We ran PBEsol on orthorhombic Co4AlInGaGe in Pmm2, orthorhombic and found that its magnetic moment per atom is 0.21 μ_B/atom.
When cubic Ca3PBr3 in Pm-3m, cubic (-1.5% [001] uniaxial strain) is calculated with LDA, the theoretical energy band gap is 1.25 eV.
When orthorhombic Nd2Ni2Ga in Immm, orthorhombic is calculated with PBEsol, the volumetric mass density is 8.556 g/cm^3, the average nearest-neighbor distance is 2.653 angstrom, the lattice constant a is 4.161 angstrom, the unit cell dimension b is 5.236 angstrom, the unit-cell parameter c is 8.474 angstrom and the mean distance between the neodymium site and the 15 closest atoms is 3.174 angstrom.
When triclinic MgSb2F12 in P-1, triclinic is calculated with r2SCAN+D3(BJ), the E_form is -2.77 eV per atom.